rVV10 gives monoclinic C2H5NO2 in P21, No. 4 (under an applied pressure of 4 GPa) an enthalpy relative to the P31 structure of -1.88 meV/atom.